Computed values

BaIrSiO6 (P312, #149), +1% uniaxial strain along [11-20] / HSE03 (remark: doubtful) / calculated band gap 0.70 eV
ordered Cd0.2Hg0.8Se0.4Te0.6 (R3m, #160) / PBE0 / volume 32.8 Å³/atom
Hf4PtPd (P4/mmm, #123), -1.2% uniaxial strain along [001] / PET-OMAD-S (machine-learned potential) / volume 18.8 Å³/atom
BiTeBr (bismuth tellurium bromide) (P21/m, #11) / HSE06+D3 / volume 36.7 Å³/atom
Ti2CSi (Pmn21, #31) / GGA-PBEsol / density 4.709 g/cm³ / mean distance to the nearest neighbour 2.166 Å / lattice constant a 2.954 Å / lattice constant b 6.755 Å / lattice constant c 4.801 Å / mean distance from the Ti site to its first shell of neighbours 2.343 Å
FePtCu2 (P4mm, #99) / GGA-PBEsol / formation energy -0.03 eV/atom
Pd5PtCu2 (I4/mmm, #139) / HSE / density of states within about 0.4 eV of the Fermi level 0.867 states/eV per atom / highest zone-centre vibration of the computed cell 227.1 cm⁻¹ / energy of mixing from Pt3Cu and Pd3Cu in the P4/mmm structure 4.842 meV/atom
V7Cr (I4/mmm, #139) / GGA-PBEsol / density of states within about 0.2 eV of the Fermi level 1.557 states/eV per atom
BeZn3S4 (P-43m, #215), +1.6% uniaxial strain along [001], other dimensions held / LDA (remark: without LO-TO splitting) / highest zone-center phonon 508 cm-1
ordered W0.5Mo0.5Si0.5Ge1.5 (Cm, #8), -0.5% uniaxial strain along [100] / BEEF-vdW / density of states within about 0.2 eV of the Fermi level 0.177 states/eV per atom
TiMo3CN (Imm2) / r²SCAN / volume 12.1 Å³/atom
Al2Ga2S5Se (C2) / rev-vdW-DF2 (remark: doubtful: it includes the strain energy of another functional's geometry) / formation energy -0.86 eV/atom
MgCuNiAl (F-43m) / HSE / lowest optical phonon at the zone centre (negative if imaginary) 127.9 cm⁻¹
ordered Sc0.5Al0.5N (P4/mmm, #123), +0.8% biaxial strain in the (001) plane / N12 / volume 9.8 Å³/atom
TiTaNbMo3 (Cmm2, #35) / GGA-PBEsol (remark: without LO-TO splitting) / highest zone-center phonon 245 cm-1
AlPSiS (P3m1, #156), on the lattice of AlAsSiS / HSE06+D3(BJ) / calculated band gap 1.84 eV
VInO2 (R-3m, #166) / WC (remark: doubtful: it includes the strain energy of another functional's geometry) / formation energy -1.76 eV/atom
AlSbF6 (C2/m, #12) / GGA-PBEsol (remark: doubtful) / hole mass (harmonic mean over directions) 3.237 m_e
Li2PbSnCl6 (R3, #146) / LDA / volume 22.2 Å³/atom
TiSn3SSe7 (P3m1, #156) / vdW-DF2 / formation energy -0.46 eV/atom
K2Ba2AsP (P-4m2) / AFQMC / cohesive energy 2.849 eV/atom
Mg3Nb2O8 (R-3m, #166) / r2SCANh / calculated band gap 5.86 eV
WInO4 (Cmmm), +1% biaxial strain in the (001) plane / r²SCAN / longest distance from In to its first shell of neighbours 2.176 Å / strain normal to the (001) plane -0.966 %
VCr2Rh9 (P-3m1, #164) / PET-OMat-S (machine-learned potential) / formation energy -0.20 eV/atom
KAgC2N2 (C2/m, #12) / GGA-PBEsol / density 2.338 g/cm³ / mean distance to the nearest neighbour 1.585 Å / mean distance from K to its 6 nearest neighbours 2.828 Å [lab value: KAgC2N2 (trigonal (F5_10), P-31c): density = 2.364 g/cm³]
BiSbAs2 (R3m, #160), -1% uniaxial strain along [1-100] / r2SCAN+D3(BJ) / volume 27.9 Å³/atom
AgSbSe (C2/m, #12), on the lattice of AgSbTe / PET-OMat-S (machine-learned potential) (remark: doubtful: a control may not isolate what it is meant to, or may not be quite as described) / lowest optical phonon at the zone centre (negative if imaginary) 14.62 cm⁻¹
KInSe (Cmcm, #63) / GGA-PBEsol / lowest optical phonon at the zone centre (negative if imaginary) 20.84 cm⁻¹
ordered IrBiSe0.75S0.25 (R3, #146) / HSE / volume 20.5 Å³/atom
LiTaNb2O8 (Cm) / SevenNet-0 (machine-learned potential) / transverse speed of sound in a polycrystal 2.796 km/s / elastic Debye temperature 388.2 K
Ti2Se3 (R-3c, #167), -0.5% biaxial strain in the (0001) plane / r²SCAN / lowest optical phonon at the zone centre (negative if imaginary) 85.99 cm⁻¹
Sr2MgCu (Cmmm, #65) / r²SCAN / lattice constant a 5.450 Å / lattice constant b 5.442 Å / lattice constant c 8.423 Å / density 3.497 g/cm³ / mean distance to the nearest neighbour 3.361 Å / mean distance from Cu to its 8 nearest neighbours 3.275 Å